First-principles data

Task: estimate the BLYP result for Pt₄AgTi₃Cu₂ (space group Pmmm) (remark: doubtful: it includes the strain energy of another functional's geometry).
Answer: energy relative to the composition-weighted average of Pt₄AgCu₅ and Pt₄AgTi₅ in their Pmmm forms -101.7 meV atom⁻¹